Compound, Symmetry, Functional, Strongest infrared line [cm-1], Strongest infrared line's intensity [km/mol], Total infrared intensity [km/mol], Highest polar longitudinal frequency [cm-1]
MgCa5S6, C2/m, r²SCAN, 195, 875, 5652, 362